At the r²SCAN+rVV10 level, the 8-formula-unit SrTiO3 perovskite supercell with 4 Ba substituted for Sr (one quasi-random cell, (110) film clamped to the lattice of SrRuO3, space group Ama2, pseudocubic axes a ≤ b) (remark: not checked against measurements; functionals give different space groups; for one orientation of the dopants; the cell is polar, so this may be a frozen ferroelectric's response; omits the quantum motion that keeps real SrTiO3 non-polar; includes local shifts around the defects) shows a polarization P from ionic displacements and formal charges of 16.3 μC/cm².